DFT results

amorphous Si3N4 with surface densities of 4.3 NH2 and 4.3 NH per nm², reaction [C5H7O2]* + RuCpEt(CO)2 → [C5H7O2]Ru(C5H5)Et(CO)* + CO (RuCpEt(CO)2 = dicarbonyl(cyclopentadienyl)(ethyl)ruthenium) at a full inhibitor layer of acetylacetone (enol) (bound by Hacac + NH2* → C5H7O2* + NH3; 3.4 per nm²), surface cell area 1.16 nm², p = 10 Pa / transition-state theory on optB88-vdW//r2SCAN+rVV10 (remark: not checked against measurements; an unconfirmed saddle; its edge-sharing tetrahedra may be unusually reactive; one patch of a glass that a learned potential made; the slab has a lower form; with estimated vibrations) / log10 of the net turnover frequency in s⁻¹ at 150 °C, neglecting competing reactions: -18.9 / log10 of the net turnover frequency in s⁻¹ at 250 °C, neglecting competing reactions: -15.8 / log10 of the net turnover frequency in s⁻¹ at 350 °C, neglecting competing reactions: -13.7
W (110), bare, reaction Mo(PhEt)2 → C16H19Mo* + H* (by C-H scission; Mo(PhEt)2 = bis(ethylbenzene)molybdenum) at a full inhibitor layer of aniline (bound by aniline → C6H6N* + ½ H2; 2.0 per nm²), surface cell area 1.48 nm², p = 10 Pa / transition-state theory on rev-vdW-DF2//r2SCAN+rVV10 (remark: not checked against measurements; a structure isn't fully relaxed; assumes that the H is carried off; with estimated vibrations) / log10 of the net turnover frequency in s⁻¹ at 150 °C, neglecting competing reactions: 4.2 / log10 of the net turnover frequency in s⁻¹ at 250 °C, neglecting competing reactions: 4.1 / log10 of the net turnover frequency in s⁻¹ at 350 °C, neglecting competing reactions: 3.9
a-Al2O3 with a surface OH coverage of 7.2 per nm², reaction benzaldehyde → benzaldehyde* (bound by its C and its O), surface cell area 1.11 nm², p = 10 Pa / transition-state theory on ωB97M-V//r2SCAN+rVV10 (remark: r2SCAN+rVV10 missed its lab check on sticking probabilities; one patch of a glass that a learned potential made; the product can fall back, so it assumes a further step that takes 1 s; the product is barely a minimum; the slab has a lower form; with estimated vibrations) / log10 of the net turnover frequency in s⁻¹ at 150 °C, neglecting competing reactions: -13.7 / log10 of the net turnover frequency in s⁻¹ at 250 °C, neglecting competing reactions: -13.9 / log10 of the net turnover frequency in s⁻¹ at 350 °C, neglecting competing reactions: -14.2 / log10 of the net turnover frequency in s⁻¹ at 450 °C, neglecting competing reactions: -14.3
a-HfO2 with a surface OH coverage of 6.7 per nm², reaction O-H* + HfCp(NMe2)3 → O-Hf(C5H5)(NMe2)2* + HNMe2 (HfCp(NMe2)3 = (cyclopentadienyl)tris(dimethylamido)hafnium) at a full inhibitor layer of hexanethiol (bound by HexSH + OH* → C6H13S* + H2O; 4.2 per nm²), surface cell area 1.19 nm², p = 10 Pa / transition-state theory on r2SCAN+rVV10 (remark: not checked against measurements; from a constrained structure, not a true saddle; one patch of a glass that a learned potential made; the final products' energy is unknown; with estimated vibrations) / log10 of the net turnover frequency in s⁻¹ at 150 °C, neglecting competing reactions: -60.2 / log10 of the net turnover frequency in s⁻¹ at 250 °C, neglecting competing reactions: -50.1 / log10 of the net turnover frequency in s⁻¹ at 350 °C, neglecting competing reactions: -43.2
Ru (0001), bare, reaction Hf(NEtMe)4 → C12H31HfN4* + H* (by C-H scission; Hf(NEtMe)4 = tetrakis(ethylmethylamido)hafnium) at a full inhibitor layer of acetic acid (bound by AcOH → C2H3O2* + ½ H2; 7.6 per nm²), less one molecule per cell,, surface cell area 1.57 nm², p = 10 Pa / transition-state theory on rev-vdW-DF2//r2SCAN+rVV10 (remark: not checked against measurements; assumes that the H is carried off; with estimated vibrations) / log10 of the net turnover frequency in s⁻¹ at 150 °C, neglecting competing reactions: -13.5 / log10 of the net turnover frequency in s⁻¹ at 250 °C, neglecting competing reactions: -12.3 / log10 of the net turnover frequency in s⁻¹ at 350 °C, neglecting competing reactions: -11.4
Cu (111), bare, reaction [C5H7O2]* + Ru(dmbd)(CO)3 → [C5H7O2]Ru(dmbd)(CO)2* + CO (Ru(dmbd)(CO)3 = tricarbonyl(2,3-dimethylbutadiene)ruthenium) at a full inhibitor layer of acetylacetone (enol) (bound by Hacac → C5H7O2* + ½ H2; 2.7 per nm²), surface cell area 1.48 nm², p = 10 Pa / transition-state theory on r2SCAN+rVV10 (remark: not checked against measurements; with estimated vibrations) / log10 of the net turnover frequency in s⁻¹ at 150 °C, neglecting competing reactions: -22.4 / log10 of the net turnover frequency in s⁻¹ at 250 °C, neglecting competing reactions: -18.8 / log10 of the net turnover frequency in s⁻¹ at 350 °C, neglecting competing reactions: -16.4
amorphous Ta2O5 with 4.7 OH per nm², reaction C4H12NOSi* + H* → C4H13NOSi at a full inhibitor layer of bis(dimethylamino)dimethylsilane (bound by SiMe2(NMe2)2 + H* → SiC4H12N* + C2H7N; 3.1 per nm²), 1.27 nm² cell / transition-state theory on HSE06-D3(BJ)//r2SCAN+rVV10 (remark: r2SCAN+rVV10 missed its lab check on layers' densities and losses; one patch of a glass that a learned potential made; the loss may only thin the layer; the slab has a lower form) / log10 of the net turnover frequency in s⁻¹ at 150 °C, neglecting competing reactions: -5.0 / log10 of the net turnover frequency in s⁻¹ at 250 °C, neglecting competing reactions: -0.1 / log10 of the net turnover frequency in s⁻¹ at 350 °C, neglecting competing reactions: 3.2 / log10 of the net turnover frequency in s⁻¹ at 450 °C, neglecting competing reactions: 5.5
a-SiO2 with a surface OH coverage of 4.1 per nm², reaction Ru(tmm)(CO)3 → Ru(tmm)(CO)2* + CO (Ru(tmm)(CO)3 = tricarbonyl(trimethylenemethane)ruthenium) at a full inhibitor layer of benzotriazole (bound by benzotriazole + OH* → C6H4N3* + H2O; 2.1 per nm²), less one molecule per cell,, surface cell area 1.45 nm², p = 10 Pa / transition-state theory on r2SCAN+rVV10 (remark: not checked against measurements; a lower path may exist; from a constrained structure, not a true saddle; one patch of a glass that a learned potential made; the reference layer relaxed to a lower form; the slab has a lower form; with estimated vibrations) / log10 of the net turnover frequency in s⁻¹ at 150 °C, neglecting competing reactions: -19.4 / log10 of the net turnover frequency in s⁻¹ at 250 °C, neglecting competing reactions: -16.0 / log10 of the net turnover frequency in s⁻¹ at 350 °C, neglecting competing reactions: -13.7
clean TiN(100), reaction WF6 → WF5* + F* at a full inhibitor layer of acetylacetone (enol) (bound by Hacac → C5H7O2* + ½ H2; 3.4 per nm²), surface cell area 1.78 nm², p = 10 Pa / transition-state theory on optB88-vdW//r2SCAN+rVV10 (remark: not checked against measurements; a product has no bond to the surface, and might desorb; each molecule is taken to wait as the bound ion; its electronic state is in doubt; the adsorbed precursor is ionized, so this holds only at about one per cell; the product can fall back, so it assumes a further step that takes 1 s; with estimated vibrations) / log10 of the net turnover frequency in s⁻¹ at 250 °C, neglecting competing reactions: -12.1 / log10 of the net turnover frequency in s⁻¹ at 400 °C, neglecting competing reactions: -9.6 / log10 of the net turnover frequency in s⁻¹ at 550 °C, neglecting competing reactions: -9.6
a-MoO3 surface (4.1 OH nm⁻²) representing the native oxide of molybdenum, reaction O-H* + HfCp(OMe)3 → O-Hf(C5H5)(OMe)2* + MeOH (HfCp(OMe)3 = (cyclopentadienyl)trimethoxohafnium), surface cell area 1.46 nm², p = 10 Pa / transition-state theory on optB88-vdW//r2SCAN+rVV10 (remark: r2SCAN+rVV10 missed its lab check on sticking probabilities; an upper limit; from a constrained structure, not a true saddle; includes a rearrangement of the surface; one patch of a glass that a learned potential made; with estimated vibrations) / log10 of the net turnover frequency in s⁻¹ at 150 °C, neglecting competing reactions: 3.5 / log10 of the net turnover frequency in s⁻¹ at 250 °C, neglecting competing reactions: 4.1 / log10 of the net turnover frequency in s⁻¹ at 350 °C, neglecting competing reactions: 3.9 / log10 of the net turnover frequency in s⁻¹ at 450 °C, neglecting competing reactions: 3.2
Ru(0001) surface covered by disordered RuO2 with 3.8 OH/nm² (Ru native-oxide model), reaction [C4H12NSi]* + Ru(tmm)(CO)3 → [C4H12NSi]Ru(tmm)(CO)2* + CO (Ru(tmm)(CO)3 = tricarbonyl(trimethylenemethane)ruthenium) at a full inhibitor layer of bis(dimethylamino)dimethylsilane (bound by SiMe2(NMe2)2 + H* → SiC4H12N* + C2H7N; 1.9 per nm²), surface cell area 1.57 nm², p = 10 Pa / transition-state theory on optB88-vdW//r2SCAN+rVV10 (remark: not checked against measurements; an unconfirmed saddle; its electronic state is in doubt; one patch of a glass that a learned potential made; with estimated vibrations) / log10 of the net turnover frequency in s⁻¹ at 150 °C, neglecting competing reactions: -16.6 / log10 of the net turnover frequency in s⁻¹ at 250 °C, neglecting competing reactions: -13.7 / log10 of the net turnover frequency in s⁻¹ at 350 °C, neglecting competing reactions: -11.7
Mo (110), bare, reaction C2F3O* → CF3* + CO* at a full inhibitor layer of CF3COOH (bound by CF3COOH → C2OF3* + O* + ½ H2; 3.9 per nm²), lateral cell area: 1.54 nm² / transition-state theory on r2SCAN+rVV10 (remark: this method missed its lab check on layers' densities and losses; faster ways of decomposing weren't searched; the product can fall back, so it assumes a further step that takes 1 s; the products may lie far above their lowest places) / log10 of the net turnover frequency in s⁻¹ at 150 °C, neglecting competing reactions: -16.4 / log10 of the net turnover frequency in s⁻¹ at 250 °C, neglecting competing reactions: -13.2 / log10 of the net turnover frequency in s⁻¹ at 350 °C, neglecting competing reactions: -11.1 / log10 of the net turnover frequency in s⁻¹ at 450 °C, neglecting competing reactions: -9.6
amorphous WO3 with an OH density of 4.1 nm⁻², as a model of native W oxide, reaction SiMe3(NMe2) → SiMe3* + NMe2* (SiMe3(NMe2) = (dimethylamino)trimethylsilane), surface cell area 1.46 nm², p = 10 Pa / transition-state theory on optB88-vdW//r2SCAN+rVV10 (remark: r2SCAN+rVV10 missed its lab check on sticking probabilities; one patch of a glass that a learned potential made; the product can fall back, so it assumes a further step that takes 1 s; with estimated vibrations) / log10 of the net turnover frequency in s⁻¹ at 150 °C, neglecting competing reactions: -2.5 / log10 of the net turnover frequency in s⁻¹ at 250 °C, neglecting competing reactions: -3.0 / log10 of the net turnover frequency in s⁻¹ at 350 °C, neglecting competing reactions: -4.8 / log10 of the net turnover frequency in s⁻¹ at 450 °C, neglecting competing reactions: -6.1